First-principles data

When a C atom (bonded to 2 H, O and C; one of 5 alike) of intact adsorbed Ta(OEt)5 on α-cristobalite SiO2 (101) with silanol number αOH = 4.9 nm⁻² (single silanols) (surface concentration Γ = 0.61 nm⁻²) is calculated with r2SCAN ΔSCF on r2SCAN+rVV10 geometries (remark: its lab check passed, but had no case like this), the C 1s XPS peak position on a binding-energy scale zeroed at the adsorbate-free surface's vacuum level and calibrated with one measured line is 291.40 eV.

We ran RPBE ΔSCF on r2SCAN+rVV10 geometries on a C atom (in C4H10AlO; bonded to 3 H and C; one of 2 alike) of reacted AlMe2(OiPr) (split into C4H10AlO (on Ru) and CH4 (with H from the slab, with no bond to the surface)) on H-covered Ru(0001) (θ = 1 ML, fcc sites) (surface concentration Γ = 0.99 nm⁻²) (remark: its lab check passed, but had no case like this; other products may be lower; the hole is probably overscreened in this small cell) and found that its binding energy of the C 1s photoemission line (zero at the Fermi level, calibrated using one measured line) is 284.74 eV.